Computed values

Within transition-state theory on optB88-vdW//r2SCAN+rVV10, dichlorobis(cyclopentadienyl)hafnium adsorbed on a full inhibitor layer of bis(dimethylamino)dimethylsilane (bound by SiMe2(NMe2)2 → SiC4H12N* + C2H6N*; 1.3 per nm²) on clean (110) facet of W (surface cell area 1.48 nm²) (remark: not checked against measurements; the inhibitors move aside, over an unknown barrier; with estimated vibrations) is found to have a decadic logarithm of the molecular desorption rate constant in s⁻¹ at 150 °C of 12.6.
an isolated system of one neutral tin atom and one neutral tantalum atom (lowest-energy spin-unrestricted solution found) was studied in scalar-relativistic Hartree-Fock (remark: unlike r2SCAN's), where its number of spin-up minus spin-down electrons with the atoms 0.6 Å apart equals 3, its number of spin-up minus spin-down electrons with the atoms 1.1 Å apart equals 3, its number of spin-up minus spin-down electrons with the atoms 1.8 Å apart equals 3, its number of spin-up minus spin-down electrons with the atoms 2 Å apart equals 3, its number of spin-up minus spin-down electrons with the atoms 2.2 Å apart equals 3 and its number of spin-up minus spin-down electrons with the atoms 2.4 Å apart equals 5.
The reaction MoCl5 → MoCl4* + Cl* at a full inhibitor layer of benzenethiol (bound by PhSH + OH* → C6H5S* + H2O; 2.7 per nm²), less one molecule per cell, on a-Al2O3 slab with 7.2 surface OH per nm² (surface cell area 1.11 nm²) was studied in r2SCAN+rVV10 (remark: one patch of a glass that a learned potential made; the slab has a lower form), where its reacting Mo···O separation at the transition state equals 3.34 Å, its reacting Cl···Al separation at the transition state equals 2.34 Å and its reacting Mo···Cl separation at the transition state equals 2.59 Å.
polar orthorhombic (Pca21) Hf0.5Zr0.5O2 with Sc on 12.5% of the cation sites and Ta on 12.5% of the cation sites (zero stress, single Hf12Zr12Sc4Ta4O64 SQS, single domain, axis 1 ∥ long axis, axis 3 ∥ P (fluorite reference)) was studied in r2SCAN+rVV10 (remark: not checked against measurements), where its elastic stiffness coefficient c44 (Voigt notation) equals 91 GPa, its elastic stiffness coefficient c55 (Voigt notation) equals 91 GPa and its elastic stiffness coefficient c66 (Voigt notation) equals 131 GPa.